Calculated properties

| formula | space group | system | functional | remark | E_surf [J/m^2] |
|---|---|---|---|---|---|
| ordered Ga0.5Al0.5N | No. 33 | (010) facet, 9.4 Å thick | CHGNet 0.3.0 (machine-learned potential) | - | 1.4 |
| CaMgS2 | No. 63 | (001) facet, 10.9 Å thick | PBEsol+D3(BJ) | doubtful: it includes the strain energy of another functional's geometry | 0.6 |
| ordered Ga0.8Al0.2P0.8Sb0.2 | No. 8 | (010) facet, 7.9 Å thick | GGA-PBEsol | - | 0.8 |
| LiNbOsSn | No. 216 | (110) facet, 13.4 Å thick | vdW-DF3-opt1 | doubtful: it includes the strain energy of another functional's geometry | 2.2 |